{"formula": "Mg2RhIn3", "sg": "Pmma", "case": "neutral H interstitial, 24-atom supercell", "xc": "DFT-LDA", "density of states within about 0.4 eV of the Fermi level [states/eV per atom]": 0.317}